Simulation summary

Q: What does r²SCAN+rVV10 give for RbPaOSe2 in P21/m?
A: The electrons per atom (filled shells, O 2p) is 4.4, the band centre from the valence band top (filled shells, O 2p) is -2.97 eV, the electrons per atom (filled shells, Se 4p) is 4.5 and the band centre from the valence band top (filled shells, Se 4p) is -1.07 eV.